Computed values

- O in a subsurface interstitial site below the Si-terminated (10-11) face of MoSi2 in its hexagonal form, 1.4 O/nm², most stable site at depth ≤ 2.15 Å: rev-vdW-DF2 (remark: a host atom moved far off its site) frozen-host frequency of the lowest-lying of the three vibrational modes of the oxygen atom 217 cm-1, middle of three vibrational eigenfrequencies with only the O atom free to move 321 cm-1, frozen-host frequency of the hardest of the three vibrational modes of the oxygen atom 644 cm-1
- cubic diamond (carbon), B(C)-Sn(C), lowest-energy configuration for each charge state: HSE06 hybrid DFT relaxation volume ΔV_rel of the +1 charge state, Fermi energy at the valence band edge 16.4 Å³, trace of the relaxation volume tensor for q = +1, EF at the CBM 17.3 Å³, slope of defect formation energy vs. (001) biaxial tensile strain, charge state +1, Fermi level at VBM -850 meV/%, rate of change of the formation energy with uniaxial-stress tensile strain along [110], q = +1, Fermi energy at the valence band edge, lowest value over orientations -492 meV/%, maximum strain derivative of the defect formation energy over orientations, uniaxial tension along [110], charge state +1, Fermi level at the VBM -349 meV/%
- amorphous In-Ga-Zn-O (In:Ga:Zn = 1:3:6), O atom (bonded to 1 Ga and 3 Zn; 3.89 Å from the defect) at interstitial H (charge -1; as a hydroxyl; nearest metals Zn at 2.4 Å, In at 2.6 Å, Ga at 2.6 Å, Ga at 2.6 Å and Zn at 2.7 Å): r2SCAN meta-GGA (remark: such values missed their lab check; a learned potential made the glass; metals trap two of the electrons, and in HSE06 such forms are almost never as stable as charge +1) C_Q (e²qQ/h) of ¹⁷O -2.44 MHz, electric field gradient asymmetry parameter 0.75
- amorphous In-Ga-Zn-O (In:Ga:Zn = 2:1:3), O atom (bonded to 1 In and 3 Zn; 3.21 Å from the defect) at an O vacancy (charge 0; the missing O was bonded to 2 In and 2 Zn; nearest metals In at 1.6 Å, Zn at 1.8 Å, In at 2.3 Å, Zn at 2.5 Å and Zn at 3.4 Å): LAK on r2SCAN geometries (remark: such values missed their lab check; a learned potential made the glass; the sign means little, as η is near 1) C_Q (e²qQ/h) of ¹⁷O -1.78 MHz
- monoclinic hafnia (space group P21/c), Ba(Hf)-Ta(Hf), charge 0, spin 1/2, about C1 symmetry, nucleus: Ta with 7 O at 1.85 to 2.24 Å, part of the defect, 4.68 Å from the atom with the most spin: DD-PBE0 on HSE06 geometries (remark: transition-metal guests' couplings missed their lab check; this charge is never the stable one; the isotropic part lacks core polarization) dipolar hyperfine coupling constant of ¹⁸¹Ta (T in A∥ = a_iso + 2T) 0.10 MHz
- Pca2₁ ZrO2 with Ba on 3.12% and W on 3.12% of the cation sites, no applied stress, Zr30BaWO64 quasirandom supercell (one configuration), homogeneous reversal via polar-spacer layer interchange: r2SCAN+rVV10 volume per cation site at the transition state 34.65 Å³, calculated energy band gap (at the transition state) 3.1 eV
- amorphous In-Ga-Zn oxide (In:Ga:Zn = 1:4:1), O atom (bonded to 3 Ga and 1 Zn; 2.61 Å from the defect) at an O vacancy holding two H (charge +2; as one H on metal and a hydroxyl; the missing O was bonded to 1 In, 1 Ga and 2 Zn; nearest metals Zn at 1.9 Å, Zn at 2.0 Å, Ga at 2.2 Å, In at 2.4 Å and Ga at 3.5 Å): LAK on r2SCAN geometries (remark: such values missed their lab check; a learned potential made the glass; the structure isn't a minimum in HSE06) C_Q (e²qQ/h) of ¹⁷O -3.72 MHz
- isolated Ni adatom on Au(111) under 1.5% biaxial tensile strain: transition-state theory on PBEsol with r2SCAN+rVV10's prefactor (remark: not checked against measurements; only a scale, as the barrier is under 3 kT) Γ_hop per path in the easiest direction at 400 °C 2.3e+11 s⁻¹
- amorphous In-Ga-Zn-O (In:Ga:Zn = 2:3:1), O atom (bonded to 2 In, 1 Ga and 1 Zn; 3.06 Å from the defect) at an O vacancy with one H 2.9 Å away (charge -1; as H on metal; the missing O was bonded to 2 In and 2 Ga; the metals nearest to the vacant site are Zn at 0.9 Å, In at 2.2 Å, In at 2.4 Å, Ga at 2.6 Å and Zn at 3.4 Å): r2SCAN meta-GGA (remark: such values missed their lab check; a learned potential made the glass; metals trap two of the electrons, and in HSE06 such forms are almost never as stable as charge +1) C_Q (e²qQ/h) of ¹⁷O 2.85 MHz, electric field gradient asymmetry parameter 0.61
- rutile (titanium dioxide), Ir(Ti) center, μ_tot(q = -1) = 0 μB, μ_tot(q = -2) = 1 μB: DD-r2SCAN (remark: depends on the cell's size) mass-weighted atomic displacement between the relaxed -1 and -2 charge states 2.26 amu^½ Å, maximum ionic displacement between the -1 and -2 charge states 0.09 Å
- PCH3 on the (101) face of Al/Cu-terminated θ-CuAl2: rev-vdW-DF2 closest P(ads)–Cu(surf) contact 2.30 Å, closest P(ads)–Al(surf) contact 2.32 Å, C-H bond length of the adsorbed species 1.10 Å, C-P bond length of the adsorbed species 1.86 Å
- nickel disilicide (NiSi2) (space group Fm-3m), Cu(Si) center, chemical potentials bounded by the elemental phases or spontaneous vacancy formation, competing compounds not considered: PBEsol on r2SCAN geometries (remark: not checked against measurements) defect formation energy of dissolved Cu, Ni-rich chemical potentials, bulk Cu reference -1.00 eV, defect formation energy of dissolved Cu, Si-rich chemical potentials, bulk Cu reference -0.33 eV